{"compound": "the reaction HiPr-amd* → iPr-amd* + H* on Co/Si-terminated CoSi(100)", "system": "HiPr-amd: N,N'-diisopropylacetamidine, iPr-amd: N,N'-diisopropylacetamidinate", "method": "harmonic transition-state theory on RPBE//rev-vdW-DF2", "log10 of the backward rate constant in s⁻¹ (300 °C, per site at unit coverages)": 4.6, "log10 of the reaction probability per collision from the gas (300 °C)": -11.1}
{"compound": "surface reaction SiH2I_ads → SiH2_ads + I_ads on single-crystal Mo(111)", "method": "harmonic transition-state theory on r2SCAN+rVV10//rev-vdW-DF2", "remark": "the same calculation in rev-vdW-DF2 missed its lab check on barriers; no saddle, as the path falls straight to the products; a reactant or product has no intact minimum", "log10 of the backward rate constant in s⁻¹ (300 °C, per site at unit coverages)": -0.8}
{"compound": "the reaction SiHOCH(CH3)2* → SiOCH(CH3)2* + H* on Si-terminated C49-TiSi2(021) (axes a < c < b)", "method": "harmonic transition-state theory on optB88-vdW//rev-vdW-DF2", "remark": "the same calculation in rev-vdW-DF2 missed its lab check on barriers", "log10 of the backward rate constant in s⁻¹ (300 °C, per site at unit coverages)": 6.5}
{"compound": "Cl atom transfer from adsorbed TaCl4 to the Si-terminated TaSi2(10-12) surface, leaving TaCl3*", "method": "harmonic transition-state theory on RPBE//rev-vdW-DF2", "remark": "the surface itself rearranges", "log10 of the backward rate constant in s⁻¹ (300 °C, per site at unit coverages)": 6.2}
{"compound": "the reaction TaCl5* + AlH2* → TaCl4* + AlH2Cl* on Al-terminated Al3Ta(110)", "method": "harmonic transition-state theory on RPBE//rev-vdW-DF2", "remark": "the program warned about an electronic state", "log10 of the backward rate constant in s⁻¹ (300 °C, per site at unit coverages)": -1.6}
{"compound": "the reaction CH2CCHC(CH2)O* → CH2CCHCCH2* + O* on Si-terminated PtSi(011) (axes b < a < c)", "method": "harmonic transition-state theory on rev-vdW-DF2", "remark": "this method missed its lab check on barriers; the surface itself rearranges", "log10 of the backward rate constant in s⁻¹ (300 °C, per site at unit coverages)": 2.6}
{"compound": "the reaction Zn(C2H5)2F* → Zn(C2H5)F* + C2H5* on Rh(111)", "method": "harmonic transition-state theory on optB88-vdW//rev-vdW-DF2", "remark": "the same calculation in rev-vdW-DF2 missed its lab check on barriers; no saddle, as the path falls straight to the products; a reactant or product has no intact minimum; further bonds break past the saddle", "log10 of the backward rate constant in s⁻¹ (300 °C, per site at unit coverages)": 6.2}
{"compound": "HCl* dissociation into Cl* and H* on O-precovered, Si-terminated tetragonal MoSi2(112) (14.5 O/nm²)", "system": "in-plane cell area 1.24 nm²", "method": "harmonic transition-state theory on RPBE//rev-vdW-DF2", "remark": "the surface itself rearranges; the layer rearranges into a higher form than its reference, and a lower one may exist; the layer has a lower arrangement that the search missed; may include a further rebuilding of the surface", "log10 of the backward rate constant in s⁻¹ (300 °C, per site at unit coverages)": -4.1}
{"compound": "HCl* → Cl* + H* on N/Ti-terminated TiN(100)", "method": "harmonic transition-state theory on rev-vdW-DF2", "remark": "this method missed its lab check on barriers; no saddle, as the path falls straight to the products; a reactant or product has no intact minimum", "log10 of the backward rate constant in s⁻¹ (300 °C, per site at unit coverages)": 3.6}
{"compound": "reaction AlH2(Cp)* → AlH2* + (Cp)* on Al-terminated γ-TiAl(110)", "method": "harmonic transition-state theory on RPBE//rev-vdW-DF2", "log10 of the backward rate constant in s⁻¹ (300 °C, per site at unit coverages)": 9.7, "log10 of the reaction probability per collision from the gas (300 °C)": -0.2}
{"compound": "transfer of one chlorine atom from adsorbed MoO2(NH)Cl2 to the Mo/N-terminated β-Mo2N(001) surface to leave adsorbed MoO2(NH)Cl", "method": "harmonic transition-state theory on optB88-vdW//rev-vdW-DF2", "remark": "the same calculation in rev-vdW-DF2 missed its lab check on barriers; the program warned about an electronic state", "log10 of the backward rate constant in s⁻¹ (300 °C, per site at unit coverages)": 2.5}
{"compound": "the reaction N2* → 2 N* on Sc/Si-terminated ScSi(010) (axes c < a < b)", "method": "harmonic transition-state theory on RPBE//rev-vdW-DF2", "remark": "a lower minimum than the products' lies just after the saddle; an earlier saddle may be higher; no saddle was found on the path", "log10 of the backward rate constant in s⁻¹ (300 °C, per site at unit coverages)": 3.6}
{"compound": "the reaction SiHCl3* → SiCl3* + H* on Ru(0001)", "method": "harmonic transition-state theory on RPBE//rev-vdW-DF2", "remark": "it probably has a faster way to split; the saddle is mainly another motion than the bond's breaking", "log10 of the backward rate constant in s⁻¹ (300 °C, per site at unit coverages)": -5.3, "log10 of the reaction probability per collision from the gas (300 °C)": -10.2}
{"compound": "reaction chain-C6* → CCCCC* + C* on Al/Sc-terminated Al3Sc(111)", "system": "chain-C6: a chain of bare carbon atoms", "method": "harmonic transition-state theory on RPBE//rev-vdW-DF2", "remark": "an adsorbed atom has sunk below the surface; the surface itself rearranges", "log10 of the backward rate constant in s⁻¹ (300 °C, per site at unit coverages)": -3.8}
{"compound": "reaction Al(CH3)2(Cp)* → Al(CH3)(Cp)* + CH3* on Al-terminated θ-CuAl2(001)", "method": "harmonic transition-state theory on RPBE//rev-vdW-DF2", "remark": "a bond is so stretched that an adsorbate may be little more than its pieces", "log10 of the backward rate constant in s⁻¹ (300 °C, per site at unit coverages)": 6.3}
{"compound": "the reaction SiHI3* → SiI3* + H* on Si-terminated IrSi(011) (axes b < a < c)", "method": "harmonic transition-state theory on rev-vdW-DF2", "remark": "this method missed its lab check on barriers; the path may rise further; it probably has a faster way to split; only an estimate, as no saddle converged; a reactant or product has no intact minimum; further bonds break past the saddle", "log10 of the backward rate constant in s⁻¹ (300 °C, per site at unit coverages)": -1.4}